DFT results

We ran r2SCAN on hexagonal TaN in P-6m2, no. 187 (WC-type crystal, [-12-10] shear loading on (10-11), cell otherwise free to relax) and found that its distance between the Ta-N neighbours that the load stretches most (at 0% shear strain) is 2.226 Å, its distance between the Ta-N neighbours that the load stretches most (at 1.4% shear strain) is 2.240 Å, its distance between the Ta-N neighbours that the load stretches most (at 3.5% shear strain) is 2.263 Å, its distance between the Ta-N neighbours that the load stretches most (at 7% shear strain) is 2.308 Å, its distance between the Ta-N neighbours that the load stretches most (at 10.5% shear strain) is 2.364 Å and its distance between the Ta-N neighbours that the load stretches most (at 14% shear strain) is 2.435 Å.